Computed values

[r2SCAN] intermetallic ZrNbAl2 [P4/mmm]: magnitude of CQ(Nb) = 38.3 MHz, maximum niobium nuclear quadrupole resonance (NQR) frequency = 6.38 MHz, main component Vzz of the EFG tensor at Al = -2.77 ×10²¹ V/m², η of the EFG at Al = 0.08, magnitude of CQ(Al) = 9.82 MHz, maximum aluminum nuclear quadrupole resonance (NQR) frequency = 2.94 MHz
[r2SCAN] Sc2Se (scandium selenide) [P-3m1]: small-sphere absorption in water over the 400–700 nm range = 19 μm²/μm³, small-sphere absorption in water over the 700–1350 nm range = 8.3 μm²/μm³
[r2SCAN] ZrTi2InB (zirconium titanium indium boride) [P4/mmm]: n(In 5p) per atom summed over filled states = 2.6, normalized first moment of the occupied In 5p projected density of states about EF = -2.03 eV, n(B 2p) per atom summed over filled states = 2.7, normalized first moment of the occupied B 2p projected density of states about EF = -2.42 eV
[r²SCAN+U] Sr2PdPuO6 (strontium palladium plutonium oxide) [R-3]: magnetic moment per atom = 0.40 μB/atom
[r2SCAN] LaNiIrAs2 [P4/nmm]: average Bader volume of La = 20.6 Å³, average Bader volume of Ni = 14.0 Å³, average Bader volume of Ir = 20.5 Å³, average Bader volume of As = 17.8 Å³
[r2SCAN] CuTi2Se4 (copper titanium selenide) [C2/m]: bulk modulus = 67.1 GPa
[r2SCAN] La2Pt8Sb (lanthanum platinum antimonide) [Amm2]: mean atoms-in-molecules (AIM) charge on La = 1.77 e, mean atoms-in-molecules (AIM) charge on Pt = -0.52 e, mean atoms-in-molecules (AIM) charge on Sb = 0.62 e
[r2SCAN] SnIrO4 (tin iridium oxide) [Cmmm]: reflectance (λ = 450 nm) = 21 %, reflectance (λ = 550 nm) = 18 %, reflectance (λ = 633 nm) = 14 %, reflectance (λ = 650 nm) = 13 %